Computed values

SrCa2Te3O9 [#4] / r2SCAN meta-GGA / highest polar longitudinal frequency: 802 cm-1
ScCuTe2 [#160] / r2SCAN + spin-orbit coupling (remark: The undoped crystal's own electrons and holes change the coefficient by 10 μV/K or more up to 10¹⁹ per cm³ at 300 K, up to 10²⁰ at 600 K and up to 10²⁰ at 900 K, and the second set's often at heavier doping and lower temperature too. Those values, of which some even have their sign reversed, hang on the overlap, and on giving electrons and holes the same relaxation time. r2SCAN can close a real gap. HSE06 gives these bands a gap of 0.40 eV) / undoped conductivity over relaxation time (300 K): 2.5 ×10¹⁸ per Ω m s / undoped conductivity over relaxation time (600 K): 6.3 ×10¹⁸ per Ω m s / undoped conductivity over relaxation time (900 K): 11 ×10¹⁸ per Ω m s
Ag2InGaS4 [I-4] / r2SCAN meta-GGA (remark: signs depend on the cell's orientation) / second-harmonic coefficient (d14): 15.2 pm/V / second-harmonic coefficient (d31): -11.9 pm/V
Ga2S3 [Imm2], at 300 K / r2SCAN meta-GGA / median free path (heat carriers): 80 nm / median speed (heat carriers): 2.5 km/s / median lifetime (heat carriers): 30 ps
RbAlF4 (rubidium tetrafluoroaluminate) [#123], p-type conduction / HSE06 + spin-orbit coupling / Seebeck coefficient at 600 K (doping 1e+18 per cm³): 868 μV/K / Seebeck coefficient at 600 K (doping 1e+19 per cm³): 670 μV/K / Seebeck coefficient at 600 K (doping 1e+20 per cm³): 471 μV/K / Seebeck coefficient at 600 K (doping 1e+21 per cm³): 275 μV/K
beta-GaNi / r2SCAN meta-GGA / electron phonon coupling lambda: 0.48 / three lowest branches share of lambda: 84 % / superconducting temperature: 0.76 K / superconducting temperature anisotropic: 1.3 K / superconducting temperature by McMillan's formula: 0.87 K / superconducting temperature by Allen and Dynes formula: 0.89 K
Y3In3ZrSe8 [R-3m] / r2SCAN + spin-orbit coupling (remark: The undoped crystal's own electrons and holes change the coefficient by 10 μV/K or more up to 10¹⁸ per cm³ at 300 K, up to 10¹⁹ at 600 K and up to 10¹⁹ at 900 K, and the second set's often at heavier doping and lower temperature too. Those values hang on the gap, and on giving electrons and holes the same relaxation time. r2SCAN usually makes a gap too narrow. HSE06 gives these bands a gap of 0.48 eV) / undoped conductivity over relaxation time (300 K): 0.031 ×10¹⁸ per Ω m s / undoped conductivity over relaxation time (600 K): 0.58 ×10¹⁸ per Ω m s / undoped conductivity over relaxation time (900 K): 1.9 ×10¹⁸ per Ω m s
Mg(VO)2(PO4)2 [C2/m], at 600 K / r2SCAN+U / lattice thermal conductivity within one 100 nm grain (a): 2.6 W/(m K) / lattice thermal conductivity within one 100 nm grain (b): 3.9 W/(m K) / lattice thermal conductivity within one 100 nm grain (c): 3.4 W/(m K)
NaBO2 (sodium metaborate) [#167], at 300 K / r2SCAN meta-GGA / lattice thermal conductivity (a): 1.3 W/(m K) / lattice thermal conductivity (b): 1.3 W/(m K) / lattice thermal conductivity (c): 1.1 W/(m K)
LiPr2C2N4F3 [#15] / r2SCAN meta-GGA / percent change of axes for 1 percent of volume (a): 0.27 / percent change of axes for 1 percent of volume (b): 0.45 / percent change of axes for 1 percent of volume (c): 0.43
Sn2BaF6 [#15], electrons as charge carriers / HSE06 + spin-orbit coupling / highest power factor over relaxation time (300 K): 18 ×10¹⁰ W/(m K² s) / highest power factor over relaxation time (600 K): 30 ×10¹⁰ W/(m K² s) / highest power factor over relaxation time (900 K): 36 ×10¹⁰ W/(m K² s)
CoNa2Se2 [#72], at 300 K / r2SCAN meta-GGA / frequency below which heat is carried in 100 nm grains (50%): 41 cm-1 / frequency below which heat is carried in 100 nm grains (90%): 103 cm-1